First-principles data

Within PBEsol+DMFT, BaLaFeTaO6 (I-4) is found to have a largest lasting magnetic moment of any d shell in the paramagnetic regime of 3.811 μ_B and a max. d-shell μ_inst of 3.841 μ_B.
ordered Hf0.25Zr0.5Ti0.25O2 (No. 21) (-1.5% biaxial strain in the (010) plane) was studied in PBEsol+DMFT, where its largest lasting magnetic moment of any d shell in the paramagnetic regime equals 0.000 μ_B and its max. d-shell μ_inst equals 1.156 μ_B.
Co2TiP2 (No. 139) (on the lattice of ZrCo2P2) was studied in PBEsol+DMFT, where its largest lasting magnetic moment of any d shell in the paramagnetic regime equals 0.266 μ_B, its max. d-shell μ_inst equals 1.648 μ_B and its quasiparticle mass enhancement factor m*/mb equals 1.454.
Within PBEsol+DMFT, Al2Fe3Si (No. 164) (+1% biaxial strain in the (0001) plane) is found to have a largest lasting magnetic moment of any d shell in the paramagnetic regime of 0.326 μ_B, a max. d-shell μ_inst of 1.647 μ_B and a quasiparticle mass enhancement factor m*/mb of 1.457.
Pd3LuB (No. 221) was studied in PBEsol+DMFT, where its largest lasting magnetic moment of any d shell in the paramagnetic regime equals 0.019 μ_B, its max. d-shell μ_inst equals 0.790 μ_B and its quasiparticle mass enhancement factor m*/mb equals 1.018.
VNbTaN3 (No. 156) (+1% biaxial strain in the (0001) plane) was studied in PBEsol+DMFT, where its largest lasting magnetic moment of any d shell in the paramagnetic regime equals 0.048 μ_B, its max. d-shell μ_inst equals 1.691 μ_B and its quasiparticle mass enhancement factor m*/mb equals 1.141.
Nb2Si3C5 (No. 119) was studied in PBEsol+DMFT, where its largest lasting magnetic moment of any d shell in the paramagnetic regime equals 0.077 μ_B, its max. d-shell μ_inst equals 1.619 μ_B and its quasiparticle mass enhancement factor m*/mb equals 1.062.
Within PBEsol+DMFT, SrLaFe2O5 (P4/mmm) is found to have a largest lasting magnetic moment of any d shell in the paramagnetic regime of 4.288 μ_B and a max. d-shell μ_inst of 4.346 μ_B.
Pt5Cr (No. 6) (+2.4% uniaxial strain along [010]) was studied in PBEsol+DMFT, where its largest lasting magnetic moment of any d shell in the paramagnetic regime equals 3.426 μ_B and its max. d-shell μ_inst equals 3.683 μ_B.
Within PBEsol+DMFT, Sc4CoCu3 (P4/mmm) (-1.2% biaxial strain in the (001) plane) is found to have a largest lasting magnetic moment of any d shell in the paramagnetic regime of 0.280 μ_B, a max. d-shell μ_inst of 1.416 μ_B and a quasiparticle mass enhancement factor m*/mb of 1.187.
Within PBEsol+DMFT, Li2RhGa (F-43m) (+1.2% biaxial strain in the (001) plane) is found to have a largest lasting magnetic moment of any d shell in the paramagnetic regime of 0.033 μ_B, a max. d-shell μ_inst of 1.089 μ_B and a quasiparticle mass enhancement factor m*/mb of 1.057.
Within PBEsol+DMFT, cubic perovskite FeSrO3 (-1% biaxial strain in the (001) plane) is found to have a largest lasting magnetic moment of any d shell in the paramagnetic regime of 3.693 μ_B and a max. d-shell μ_inst of 3.862 μ_B.